{"compound": "monoclinic SbB15Se16", "space_group": "Cm", "system": "start: r²SCAN", "method": "GW (G0W0 from r2SCAN)", "calculated band gap [eV]": 1.55}
{"compound": "rhombohedral PbPr2I2", "space_group": "R-3m", "method": "r2SCAN+rVV10", "remark": "4f levels left out", "calculated band gap [eV]": 0.18}
{"compound": "LiSn32Te32", "space_group": "P-43m", "system": "no spin", "method": "r2SCAN+rVV10", "calculated band gap [eV]": 0.00}
{"compound": "triclinic Zn7Be8OsS16", "space_group": "P1", "method": "HSE06 hybrid DFT", "calculated band gap [eV]": 1.53}
{"compound": "tetragonal Ba3Mo2O7", "space_group": "I4/mmm", "method": "HSE06 hybrid DFT", "calculated band gap [eV]": 1.42}
{"compound": "tetragonal Tm3Mg2Al", "space_group": "P4/mmm", "method": "r2SCAN meta-GGA", "remark": "4f levels left out", "calculated band gap [eV]": 0.00}
{"compound": "monoclinic Ba7B4Se13", "space_group": "C2/c", "method": "HSE06 hybrid DFT", "calculated band gap [eV]": 2.87}
{"compound": "α-silver antimony sulfide", "space_group": "C2/c", "system": "start: r²SCAN", "method": "GW (G0W0 from r2SCAN)", "calculated band gap [eV]": 2.03, "expt.": "band gap = 1.7 eV (miargyrite)"}
{"compound": "rhombohedral SmBiTe3", "space_group": "R3m", "method": "HSE06+D3", "remark": "4f levels left out", "calculated band gap [eV]": 1.14}
{"compound": "triclinic Ga2Si2O7", "space_group": "P-1", "method": "r2SCAN meta-GGA", "calculated band gap [eV]": 4.56}
{"compound": "orthorhombic Ba3VO6", "space_group": "Cmc21", "method": "r2SCAN meta-GGA", "calculated band gap [eV]": 0.59}
{"compound": "MgSO4", "space_group": "Cmcm", "method": "HSE06 hybrid DFT", "calculated band gap [eV]": 7.85}